Q: What does r²SCAN give for As4Zr7 in No. 12?
A: The density of states at the Fermi level is 0.61 per eV per atom.

Q: What does r²SCAN+rVV10 give for C18H14Br4N2O6 in No. 2?
A: The number of electrons in occupied 2p states per C atom is 2.5, the centroid of the occupied C 2p PDOS (E_VBM = 0) is -5.21 eV, the number of electrons in occupied 1s states per H atom is 0.6, the centroid of the occupied H 1s PDOS (E_VBM = 0) is -6.53 eV, the number of electrons in occupied 2p states per O atom is 4.8 and the centroid of the occupied O 2p PDOS (E_VBM = 0) is -3.10 eV.